Simulation summary

When monoclinic Pd2 Pt8 Rh1(100) surface (space group C2/m) (20.3 Å film) is calculated with GGA-PBEsol, the work function is 5.12 eV. When rhombohedral ordered AlAs0.4Sb0.6(11-20) surface (space group R3m) (8.4 Å film) is calculated with SOGGA, the electron affinity is 4.20 eV. We ran DFT-LDA on TaVN (space group P3m1) and found that its density of states within about 0.4 eV of the Fermi level is 0.538 states/eV per atom. We ran r²SCAN on tetragonal Al1 Ga4 Pd1 (space group I4/mcm) and found that its formation energy is -0.26 eV/atom. We ran GFN1-xTB (tight binding) on orthorhombic Ga5 N1 P4 (space group Imm2) and found that its volume is 20.5 Å³/atom. When HfNiSi (space group R-3m) is calculated with MACE-MPA-0 (machine-learned potential) (remark: without LO-TO splitting), the highest zone-center phonon is 307 cm-1. When a Hg-on-Al substitution in hexagonal Al1 C2 Ta3 (space group P6_3/mmc) (12.5% Hg) is calculated with r²SCAN, the lattice constant a is 3.093 Å, the lattice constant c is 19.28 Å, the mean distance from the doped site to its 12 nearest neighbours is 3.001 Å and the change in volume per atom is 0.764 %. We ran HSE on tetragonal Co1 Fe3(100) surface (space group P4/nmm) (7.0 Å film) and found that its work function is 3.56 eV. When an atomically thin sheet of orthorhombic I1 Nb1 O2 (space group Pnma) (2 layers) is calculated with r2SCAN+D3(BJ), the electron affinity is 4.78 eV. We ran r²SCAN on a (010) slab of Ni1 Pt3 W1 (about 14 Å thick (on the ordered crystal's own axes), with Pd for the outermost Pt) and found that its density of states within about 0.2 eV of the Fermi level is 0.759 states/eV per atom. We ran r2SCAN+D3(BJ) on Sc substituting for Mo in ZrMo2VS8 (space group Imm2) (1 in 4) and found that its lattice constant a is 3.333 Å, its lattice constant b is 24.02 Å, its lattice constant c is 5.788 Å, its mean distance from the doped site to its 6 nearest neighbours is 2.534 Å and its change in volume per atom is 2.934 %. When triclinic Rb1 S2 Sb1(010) surface (space group P-1) (9.2 Å film) is calculated with r²SCAN, the surface energy is 0.27 J/m2. When tetragonal Cd1 Pb4 Sn2 Te8 Zn1 (space group I4/mmm) is calculated with HSE, the calculated band gap is 0.00 eV. When a neutral Rh vacancy (11-fold site) in SrRh6SbAs3 (space group P-6m2) (33-atom cell, from the pure elements) is calculated with MACE-MPA-0 (machine-learned potential), the formation energy is 1.13 eV. When neutral Al on the Ag site (next to 4 Ag and 6 Al) in monoclinic Ag5 Al7 Y1 (space group C2) (26-atom cell) is calculated with OFR2, the density of states within about 0.4 eV of the Fermi level is 0.274 states/eV per atom. We ran HSEsol on monoclinic C1 Nb6 P2(110) surface (space group C2/m) (9.5 Å film) and found that its calculated band gap is 0.00 eV. We ran TASK on an Au-on-Mg substitution in orthorhombic Cd1 Mg2 S2 Se1 (space group Cmc2_1) (1 in 12) and found that its net spin moment of the cell is 0.993 μB and its largest spin moment on one atom is 0.294 μB. When a neutral Zn vacancy (next to 4 S) in monoclinic Mg2 S4 Se1 Zn3 (space group Cm) (30-atom cell) is calculated with r²SCAN (remark: doubtful: the moment doesn't fit the electron count, so bands are partly filled on this k-mesh), the net spin moment of the cell is 1.667 μB and the largest spin moment on one atom is 0.310 μB. When Ba substituting for Ca in CaAl4O7 (space group C2/c) (1 in 4) is calculated with HSEsol, the calculated widest gap near the Fermi level is 5.659 eV and the calculated gap between filled and empty levels is 5.659 eV. We ran r²SCAN on RuPt4NiSi4 (space group Pm) and found that its density of states within about 0.4 eV of the Fermi level is 0.402 states/eV per atom. When monoclinic C1 Ge9(010) surface (space group Cm) (7.7 Å film) is calculated with GGA-PBEsol, the ionization potential is 4.63 eV. When tetragonal Rh1 Ta4 (space group I4/m) is calculated with HSE, the density of states within about 0.2 eV of the Fermi level is 0.522 states/eV per atom. We ran r²SCAN on monoclinic Ag2 In1 S1 Se2(010) surface (space group Cc) (18.7 Å film) and found that its density of states within about 0.2 eV of the Fermi level is 0.630 states/eV per atom. When the (110) surface of MoPt2SiGe2 (space group Pmc21) (9.9 Å film) is calculated with r2SCAN+rVV10+SOC, the work function is 4.87 eV.